DFT results

* Ca2FeCoO5 (Cc): r²SCAN largest spin moment on one atom 3.900 μB
* WSSe (R3m), -0.75% biaxial strain in the (0001) plane: PBE+D3(BJ) lowest optical phonon at the zone centre (negative if imaginary) 202.0 cm⁻¹